Compound	Space group	Method	Basal-plane resistivity due to electron-phonon scattering at 300 K [μΩ·cm]	c-axis electron-phonon resistivity at 300 K [μΩ·cm]	Electron-phonon coupling strength λ	Mean free path of electrons at 300 K [nm]
Rh2AlB2	I4/mmm	r²SCAN	28.58	82.20	0.721	5.931